First-principles data

| Formula | Space group | Theory | Result |
|---|---|---|---|
| C8H10F3N3O3 | P-1 | r2SCAN+rVV10 | atomic volume 9.4 Å³/atom |
| pyrite-type palladium disulfide | - | r2SCAN | Pd 4d projected DOS at the Fermi level (states/eV per Pd atom) 0.78; S 3p projected DOS at the Fermi level (states/eV per S atom) 0.46 |
| tetragonal Sc2PdPt3Si4 | No. 115 | r2SCAN | wavelength of the dip in R(λ) 480 nm; dip reflectivity R_dip 42 % |
| monoclinic CaNi2Sb2 | No. 12 | r2SCAN | absorption cross section per particle volume (C_abs/V) for a small sphere immersed in water, 400 to 700 nm 20 μm²/μm³; absorption cross section per particle volume (C_abs/V) for a small sphere immersed in water, 700 to 1350 nm 7.4 μm²/μm³ |
| TiCoRuSn | F-43m | r2SCAN | ħω_p 2.87 eV; root mean square (RMS) electron velocity on the Fermi surface 3.50 ×10⁵ m/s; ρ·λ 22.7 ×10⁻¹⁶ Ω m² |
| rhombohedral TlBiMn2O6 | No. 146 | r2SCAN+U | net magnetic moment μ 0.80 μ_B/atom |
| orthorhombic IrPTe | No. 29 | r2SCAN shifted to the HSE06 gap | calculated energy difference ΔE (absorption onset minus band gap) 0.75 eV; direct absorption onset at α = 10 μm⁻¹ 2.47 eV; α_dir(589 nm) 0.60 per μm; limiting efficiency of a 0.5-micrometre-thick solar cell based on the direct absorption spectrum 11.7 % |
| hexagonal ErIrSn | No. 189 | r2SCAN | Er 5d electron count per atom (filled states) 2.1; centroid of the occupied Er 5d PDOS (EF = 0) -2.70 eV; Ir 5d electron count per atom (filled states) 8.1; centroid of the occupied Ir 5d PDOS (EF = 0) -2.52 eV; Sn 5s electron count per atom (filled states) 1.3; centroid of the occupied Sn 5s PDOS (EF = 0) -8.01 eV |
| monoclinic KNaTl2O2 | No. 8 | r2SCAN | formation energy per atom -1.07 eV/atom |
| rhombohedral K5AlGe8 | No. 166 | r2SCAN with spin–orbit coupling | valence-band spin-splitting energy 0.00 meV; coefficient α of the SOC-induced valence-band spin splitting 0.00 eV Å; spin-orbit-induced spin splitting in the conduction band 0.00 meV; CB spin-splitting coefficient α 0.00 eV Å |
| triclinic silver dimolybdate | - | r2SCAN | average volume of silver atoms by Bader partitioning 18.4 Å3; average volume of molybdenum atoms by Bader partitioning 9.2 Å3; average volume of oxygen atoms by Bader partitioning 13.0 Å3 |
| orthorhombic CdTlSb | No. 62 | r2SCAN+rVV10 | reflectivity at 450 nm 62 %; reflectivity at 550 nm 61 %; reflectivity at 633 nm 55 %; reflectivity at 650 nm 54 % |